Computed values

CoSi in P213, Zr on Co's site by RPBE (remark: not checked against measurements; may not be converged with the cell's size; it's magnetic in only some functionals) => formation energy above that of the most favorable Zr site, at the Co-rich extreme where the formation energy of a native defect falls to zero 3.46 eV, formation energy above that of the most favorable Zr site, at the Si-rich extreme where the formation energy of a native defect falls to zero 0.01 eV, formation energy relative to the most stable Zr site, at the midpoint of the chemical potential range 1.73 eV
gas-phase H⁺ formation via e⁻ + CH2FCH=CH2 → H⁺ + CH2FCHCH + 2e⁻, parent molecule: 3-fluoropropene by r²SCAN-D4//ωB97X-D3(BJ) => thermochemical threshold E_th(0 K) 18.14 eV
amorphous SiO2 surface at a coverage of 4.1 OH per nm², C atom (in a molecule with no bond to the surface; bonded to 2 H and 2 C) of intact adsorbed (3-aminopropyl)triethoxysilane, at a coverage of 0.69/nm² by HSE06 ΔSCF on r²SCAN+rVV10 geometries (remark: its lab check passed, but had no case like this; one small patch, and a learned potential made the glass; the surface is metastable, as it has a lower form) => C 1s binding energy (referenced to the vacuum level of the adsorbate-free surface, calibrated to one measured line) 290.68 eV
GaN (wurtzite), Y content 33.3% of cation sites, (0001) film, +3% biaxial strain, one Ga32Y16N48 SQS by r²SCAN+rVV10 (remark: not checked against measurements) => unit-cell parameter a 3.499 Å, cell length c 5.131 Å
molecular N2 at an interstitial site in a-In-Ga-O (In:Ga atomic ratio 3:1), q = 0, N2 molecule with no N–metal bonds by DFT-r2SCAN (remark: a learned potential made the glass) => d_N–N 1.095 Å, highest harmonic vibrational frequency of the defect atoms (host fixed) 2368 cm⁻¹, mean Bader atomic charge Q_B of the specified N atoms -0.05 e
IGZO (InGaZnO4) in P2/m, Os atom occupying a Ga lattice site, Ga and Zn ordered in rows, charge +2, spin 1/2, about Cs symmetry, nucleus: In with 6 O at 2.15 to 2.28 Å, 3.72 Å from the atom with the most spin by PBEsol on HSE06 geometries => C_Q(¹¹⁵In) 196 MHz, integrated spin magnetization in the atom's Voronoi volume 0.001 electrons
the reaction chd* → cyclo[CH2CHCHCHCHCH]* + H* on Si-terminated tetragonal MoSi2(112), chd: 1,3-cyclohexadiene by harmonic transition-state theory on optB88-vdW//rev-vdW-DF2 (remark: the same calculation in rev-vdW-DF2 missed its lab check on barriers) => log10 of the rate constant of the forward reaction in s⁻¹ at 200 °C 0.5, log10 of the rate constant of the forward reaction in s⁻¹ at 300 °C 2.9, log10 of the rate constant of the forward reaction in s⁻¹ at 400 °C 4.6, log10 of the reverse rate constant in s⁻¹ at 300 °C, per site at unit coverages 3.0, common logarithm of the reaction probability per molecule striking the surface from the gas at 300 °C 0.0
hydroxylated α-Al2O3(0001), with 15.3 bridging OH per nm², reaction O-H* + O-AlEt2* → (O)2AlEt* + C2H6 (later ligand exchange; following O-H* + AlEt3 → O-AlEt2* + C2H6; the grafted Al is bonded to one O and one OH of the surface), 1.37 nm² cell by ωB97M-V//r²SCAN+rVV10 (remark: r2SCAN+rVV10 missed its lab check on barriers) => activation energy 0.87 eV, backward barrier from the adsorbed products 2.17 eV
dissociation of adsorbed CHCH2OH into adsorbed CCH2OH and H on Ru(0001) by rev-vdW-DF2 (remark: not checked against measurements) => ΔE of reaction with adsorbates at infinite separation -0.48 eV
quartz-type germanium dioxide, Ru atom occupying a Ge lattice site by DD-RSH-CAM (remark: not converged with the cell's size; less sure for a partly filled d or f shell; a charge may not be stable; the carriers may be the host's own; the host's gap may be too wide) => (4+/3+) defect level above the top of the valence band 0.23 eV, (4+/3+) defect level below the bottom of the conduction band 8.44 eV
zinc-blende GaN doped with 6.25% Mg on the cation sublattice and compensated by 2.08% vacancies on the N sublattice, stress-free, Ga45Mg3N47 SQS supercell, one configuration by r²SCAN+rVV10 => crystal volume per cation-sublattice site 22.95 Å3
Y2Ni3Si5 in Ibam, r2SCAN structure, axes c < a < b by LAK => Sharvin conductance per unit area through the (111) plane 0.335 ×10¹⁵ S/m²
Co(0001) with an adatom, reaction Co(CO)2* + CO(g) → Co(CO)3* at the added Co atom (originally bonded to 3 Co), 1.31 nm² cell by rev-vdW-DF2//r²SCAN+rVV10 (remark: not checked against measurements; a state may be metastable) => ΔE_uptake of the ligand -1.48 eV
180° domain wall of (010) orientation in ZrO2 in its polar orthorhombic Pca2_1 structure, tetragonal pattern kept, polar layers shifted by half a cell, -3% biaxial strain perpendicular to the polar axis by r²SCAN+rVV10 (remark: not checked against measurements) => calculated band-gap energy (of a single domain, on the supercell's k-mesh) 4.3 eV, calculated band-gap energy (with the walls, on the supercell's k-mesh) 4.3 eV, valence band maximum relative to that of a single domain 0.06 eV, conduction band minimum relative to that of a single domain 0.02 eV
wurtzite Al0.67Sc0.33N with Zn on 4.17% of the cation sites and Ti on 4.17% of the cation sites, stress-free, one quasi-random Al28Sc16Ti2Zn2N48 cell by DFT-PBEsol (remark: not checked against measurements) => unit-cell parameter a 3.286 Å, cell length c 4.967 Å
amorphous ternary oxide containing gallium and zinc in a mole ratio of 1 to 1, 10 non-hydroxyl O atoms (those within 4 Å of the defect) at interstitial H (charge +1; as a hydroxyl; nearest metals Zn at 2.3 Å, Zn at 2.4 Å, Zn at 2.5 Å, Zn at 2.8 Å and Zn at 3.2 Å) by DFT-r2SCAN (remark: not checked against measurements; a learned potential made the glass; without the cell's charged background, about 0.2 eV higher per unit of positive charge) => average initial-state O 1s BE shift vs. the same atoms in the defect-free cell 0.18 eV